Formula; Symmetry; Theory; Calculated electronic band gap [eV]
trigonal In6P4AsSb; P3m1, No. 156; HSE06; 0.55